Simulation summary

rev-vdW-DF2//r2SCAN+rVV10 gives the reaction Sn* + pyridine(g) → Sn(py)* (py = pyridine) at a top Sn atom (originally bonded to 6 F) on SnF<sub>4</sub>(001) (periodic surface cell, 1.65 nm² in area) (remark: not checked against measurements) a ΔE of ligand uptake of -1.98 eV.
ωB97M-V//r2SCAN+rVV10 gives the reaction Mg* + CH3SH(g) → Mg(SCH3)* + H* (on O) at a top Mg atom (originally bonded to 5 O) on unpassivated MgO(100) surface (periodic surface cell, 1.41 nm² in area) (remark: not checked against measurements) a ΔE of ligand uptake of -0.43 eV.